DFT results

Task: estimate the r²SCAN+rVV10 result for C28H34N4 (P-1).
Answer: number of electrons in occupied 2p states per C atom 2.8, normalized first moment of the occupied C 2p projected density of states about the VBM -5.27 eV, number of electrons in occupied 1s states per H atom 0.7, normalized first moment of the occupied H 1s projected density of states about the VBM -5.58 eV, number of electrons in occupied 2p states per N atom 3.5 and normalized first moment of the occupied N 2p projected density of states about the VBM -3.84 eV